| crystal | symmetry | system | method | incompressibility [GPa] |
|---|---|---|---|---|
| PdPtSe4 | Pca21, orthorhombic | 2/2 SL | PET-OMAD-S (machine-learned potential) | 102 |